Calculated properties

Formula & Case & Method & Remark & Quadrupole coupling eQVzz/h of ⁴⁷Ti [MHz] \\
\hline
rutile TiO$_2$ & Mn at the Ti position (Mn$_{\mathrm{Ti}}$), charge -1, spin 2, about D2h symmetry, nucleus: Ti with 6 O at 1.89 to 2.00 Å, 2.9 Å from the atom with the most spin, mean of 2 alike & r2SCAN on HSE06 geometries & not checked against measurements & -20.7 \\